Mg2CoO3 (space group P-3m1) was studied in BEEF-vdW, where its calculated band gap equals 0.00 eV.
CaRhN (space group P4/mmm) was studied in HSE, where its atomic volume equals 16.2 Å3/atom.